Simulation summary

* PdSO4 in Cc: r²SCAN+rVV10 Pd 4d orbital occupancy per atom 8.5, mean energy of the filled palladium 4d states measured from the valence band edge -1.36 eV, S 3p orbital occupancy per atom 1.2, mean energy of the filled sulfur 3p states measured from the valence band edge -7.61 eV, O 2p orbital occupancy per atom 4.8, mean energy of the filled oxygen 2p states measured from the valence band edge -4.50 eV
* LaScCu2Si2 in P-3m1, no. 164: r²SCAN Cu 3d orbital occupancy per atom 9.7, DOS-weighted average of E − EF over occupied Cu 3d states -3.62 eV, Si 3p orbital occupancy per atom 3.4, DOS-weighted average of E − EF over occupied Si 3p states -2.72 eV